Calculated properties

DFT (r2SCAN) predicts that S-site F in sphalerite (SZn) has a Q_Bader(F), q = +1 of -0.79 e and a Q_Bader(F), q = -1 of -0.83 e.